DFT results

ordered Mg₀.₅Cd₀.₅At₂ (I4̄), 1/1 SL; DSH; computed E_gap 3.83 eV